When substitutional germanium on the gallium site (site 2 of 3) in monoclinic In3Ga3PAs5 (space group No. 8) (x_Ge = 16.7%) is calculated with DFT (r2SCAN) (remark: doubtful: the k-mesh, or the interpolation on it, may be too coarse), the average of the 4 shortest interatomic distances from the doping site is 2.506 Å.

When a (001)-oriented monazite-type SrSeO4 surface (10.4-Å-thick slab) is calculated with hybrid DFT (HSE06), the calculated VBM–CBM gap is 5.81 eV.

We ran TM on a (100)-oriented slab of PtZn3 (thickness ≈ 8 Å, Pd substituted for the outermost Pt) (remark: doubtful) and found that its work function is 4.52 eV.

When a (100)-oriented orthorhombic TaFeSi surface (space group No. 62) (6.1-Å-thick slab) is calculated with DFT (PBEsol), the density of states within about 0.2 eV of the Fermi energy is 0.924 states/eV per atom, the spin polarization around the Fermi energy is -21.93 % and the largest single-site spin moment (m_max) is 0.954 μ_B.

When a (11-20)-oriented rhombohedral CuAlSe2 surface (space group No. 160) (7.9-Å-thick slab) is calculated with DFT (r2SCAN), the ionization energy is 5.31 eV.

We ran r²SCAN+SOC on tetragonal Ir4Al (space group No. 87) and found that its heat of formation is -0.32 eV/atom.

When a neutral Zn interstitial in CsCdZn3As3 (space group Pmm2) (32-atom cell) is calculated with r²SCAN+rVV10 (remark: doubtful), the net spin magnetic moment per cell is 0.294 μ_B and the largest single-site spin moment (m_max) is 0.070 μ_B.

When substitutional cadmium on the aluminum site in cubic LiMoOsAl (space group No. 216) (1 out of 8) is calculated with DFT (r2SCAN), the lattice parameter a is 6.062 Å, the average of the 8 shortest interatomic distances from the doping site is 2.665 Å and the volume change per atom is 1.146 %.

We ran DFT (PBEsol) on the (100) surface of RuIr4 (space group I4/m) (6.0 Å film) and found that its work function is 5.17 eV.

When a (10-10)-oriented slab of CoNiGe (roughly 11 angstroms thick, using the ordered phase's crystallographic axes) is calculated with DFT (PBEsol) (remark: doubtful), the density of states within about 0.2 eV of the Fermi energy is 1.033 states/eV per atom, the spin polarization around the Fermi energy is -31.76 % and the largest single-site spin moment (m_max) is 1.205 μ_B.

We ran MACE-MPA-0 (machine-learned potential) on substitutional molybdenum on the zinc site in chalcopyrite ZnGeP2 (space group No. 122) (1 out of 8) and found that its energy of substitution is 1.60 eV.

We ran BEEF-vdW on a neutral gold vacancy in tetragonal AuSn3Sb2 (space group No. 139) (supercell of 30 atoms) and found that its density of states within about 0.4 eV of the Fermi energy is 0.502 states/eV per atom.

Experimentally, undoped In2Ge2O7 (C2/m) has a band gap of 4.43 eV. We ran DD-r²SCANH on substitutional tungsten on the germanium site in cubic In2Ge2O7 (1 out of 8) (remark: doubtful: the moment doesn't fit the electron count, so bands are partly filled on this k-mesh) and found that its calculated widest DOS gap near the Fermi level E_F is 2.227 eV, its calculated highest occupied to lowest unoccupied eigenvalue gap is 0.000 eV, its net spin magnetic moment per cell is 1.5 μ_B and its largest single-site spin moment (m_max) is 0.738 μ_B.

We ran DFT (r2SCAN) on Ta3W2Mo3P8 (space group Pm) and found that its lattice parameter a is 5.665 Å, its b-axis lattice constant is 3.258 Å and its length of lattice vector c is 12.94 Å.

We ran DFT (PBEsol) on substitutional sodium on the titanium site in L10 TiAl (1 out of 16) and found that its density of states within about 0.4 eV of the Fermi energy is 0.889 states/eV per atom.

We ran optB88-vdW on a neutral arsenic vacancy in trigonal Ti6AlAs2 (space group No. 157) (supercell of 27 atoms) and found that its density of states within about 0.4 eV of the Fermi energy is 0.899 states/eV per atom.